DFT results

Formula, Space group, Functional, Mean density of states in a window of roughly ±0.2 eV centred on E_F [states/eV per atom]
AlW3, P4/mmm, GGA-PBEsol, 0.791
Nb2S2SeTe, Pm, rVV10, 0.813